DFT results

Formula & Symmetry & System & Theory & d$_{NN}$(Bi–N) at q = -1 [angstrom] & Bi off-site displacement, q = -1 [angstrom] \\
\hline
Al$_{7}$InN$_{8}$ & Cm & bismuth at the aluminum position, chemically ordered alloy, 2a site, 4 N neighbors, mean bond length 1.91 Å & DFT-r2SCAN & 2.28 & 0.17 \\